Computed values

Si (elemental silicon), substitutional F impurity, defect charge +1, F in a relaxed off-site position, scattering by free carriers excluded
functional: PBEsol (partly with r2SCAN force constants) + T-matrix and Boltzmann transport
remark: the same calculation in r2SCAN missed its lab check on dopants that give free carriers; rough, as it's largely extrapolated to long waves; from a small supercell, whose images affect the defect strongly; rough, as an atom is too loosely held to be harmonic
lattice thermal conductivity at 300 K (1e21 defects/cm³): 11.4 W/(m K)